BEEF-vdW gives Sr2Pd3ZnAlGa3 [Cm] (remark: doubtful: it includes the strain energy of another functional's geometry) an energy of mixing from Sr2Pd3ZnGa4 and Sr2Pd3ZnAl4 in the P-4m2 structure of -0.398 meV/atom. r²SCAN+SOC gives GaAl7Zn2Pd6Sr4 [I-42m, No. 121] (remark: doubtful: it includes the strain energy of another functional's geometry) an energy of mixing from Sr2Pd3ZnGa4 and Sr2Pd3ZnAl4 in the P-4m2 structure of 6.589 meV/atom.